Q: What does optB88-vdW on rev-vdW-DF2 geometries give for an ordered monolayer of the thiol C11H24OS (R-SH → RS* + ½ H2, R = 11-hydroxyundecyl) on bare Mo(110) (4.77 molecules per nm², 1 per cell) (remark: not checked against measurements; noisy by about 0.05 eV)?
A: The substrate work function before coating is 4.85 eV.

Task: estimate the ωB97M-V without VV10//ωB97X-D3(BJ) result for gaseous Si(NH2)3 (name: triamidosilicon) (remark: not checked against measurements).
Answer: mean static electronic polarisability 9.52 Å^3